compound  case  theory  remark  activation energy of the vacancy hop relative to Ti's own (barrier difference less binding) [eV]
Sb-for-Ti substitution in amorphous Ru50Ti50  average over sites  r²SCAN  this method missed its lab check; a learned potential made the glass; only 1 site gave a value; sites were chosen for an easy hop of the host's atom  -0.61